Calculated properties

- WCrGe2Si2 [Amm2], (010) surface, 6.9 Å film: DFT (r2SCAN) (remark: doubtful) surface formation energy 1.96 J/m^2